compound; space group; system; method; remark; result
Al3Ni2Pd(101) surface; P4/mmm, #123; t_film = 5.5 Å; HSE06; -; calculated E_g 0.00 eV
In4AsSb3; I-42m, #121; Sb(As)^0, calculated in a cell of 32 atoms; SG4; -; calculated electronic gap between occupied and empty levels 0.000 eV
Ru2Rh2Co3; R3m; -; PBEsol; -; net spin moment 0.79 μB/atom
Zn5PtLa6; C2/m, #12; V(Zn)^0 (next to 8 La, 2 Pt and 4 Zn), 36-atom simulation cell, with respect to the elemental phases; HSE06; doubtful: it includes the strain energy of another functional's geometry; formation enthalpy 0.97 eV
Al2Ga3P2As3; Cm, #8; Al(As)^0 (next to 3 Al and 1 Ga), calculated in a cell of 30 atoms; r2SCAN+D4; -; "calculated largest eigenvalue gap in the neighborhood of the Fermi level 0.446 eV; calculated electronic gap between occupied and empty levels 0.095 eV"
Zr5HfC4N2; C2/m, #12; -; PBEsol; -; average volume per atom 12.4 Å³ per atom
WRuO5; Amm2, #38; S(O) (next to 2 Ru and 1 W), on 1 of 20 sublattice sites; PBEsol; doubtful: the cells may differ in a second way, such as a distortion that only some of them made, so their differences needn't come from the stated change; D(E) averaged from about 0.4 eV below to about 0.4 eV above E_F 0.249 states/eV per atom
Fr5Br2I3; C2/m, #12; -; r²SCAN; -; electron effective mass 0.34 mₑ
ZrScP2(110) surface; P4/mmm, #123; t_film = 10.5 Å; r²SCAN; -; surface energy 0.80 J/m2
Zr2TaGe2; P4/mbm; (100) surface, 10.4 Å film; PBEsol; -; surface energy 2.55 J/m2
Zn2Cl3Br; Pmm2; Al substituting for Zn (next to 2 Br and 2 Cl), 1 in 8; r2SCAN+D3(BJ); -; "lattice parameter along the a axis 3.769 Å; lattice parameter b 3.739 Å; unit-cell edge length c 10.98 Å; ⟨d_NN⟩ (dopant site, 4-fold coordination) 2.231 Å; per-atom volume change ΔV/V_0 3.636 %"
CaZrO3 (calcium zirconate); Cmcm, #63; (010)-oriented surface, t_film = 5.2 Å; LDA; -; CBM depth below vacuum 1.66 eV
Al9Mn2Ba; P6/mmm, #191; Sn(Al) (2-fold site), 11.1% Sn doping; PBEsol; -; "lattice parameter along the a axis 8.182 Å; unit-cell edge length c 3.886 Å; ⟨d_NN⟩ (dopant site, 2-fold coordination) 2.440 Å; per-atom volume change ΔV/V_0 3.833 %"
Sc4BiTe2Se; I4/mmm; -; PBEsol; -; "D(E) averaged from about 0.4 eV below to about 0.4 eV above E_F 0.602 states/eV per atom; mixing energy relative to Sc4BiTe3 and Sc4BiSe3 in the I4/mmm structure 13.90 meV per atom"
Ga6InAlTe6Se2; Cm, #8; -; rev-vdW-DF2; -; mixing energy relative to InGa3Te3Se and AlGa3Te3Se in the P3m1 structure -4.780 meV per atom
VWO4(010) surface; Pbcn, #60; t_film = 11.0 Å; HSE06; "not the ground state; doubtful: it includes the strain energy of another functional's geometry"; surface energy 0.90 J/m2
SnHgAg2S3Te(010) surface; Cm, #8; t_film = 16.3 Å; HISS; -; calculated E_g (direct) 1.891 eV
Zn2HgSSe2; I-4m2, #119; -; r²SCAN; -; enthalpy of formation -0.66 eV atom⁻¹
MoScB2; Amm2, #38; -; HSE06; -; calculated E_g 0.00 eV
Hf5Te4; I4/m, #87; -; HSE06; -; D(E) averaged from about 0.2 eV below to about 0.2 eV above E_F 0.492 states/eV per atom
Al4GaAg3La2; P-4m2, #115; Pb(Ga), on 1 of 4 sublattice sites; PET-MAD-S 1.6 (machine-learned potential); -; ΔE_sub 0.69 eV
GaRhLa(100) surface; P4/nmm, #129; t_film = 8.6 Å; HSE06; doubtful: it includes the strain energy of another functional's geometry; surface energy 1.03 J/m2
RuUB4; Cmmm, #65; -; LDA+SOC; -; D(E) averaged from about 0.4 eV below to about 0.4 eV above E_F 0.878 states/eV per atom
NiMnCl6; P-31m, #162; H(i)^0, calculated in a cell of 24 atoms; r²SCAN; -; "net spin magnetisation per cell 16 μB; maximum site-projected spin moment 3.662 μB"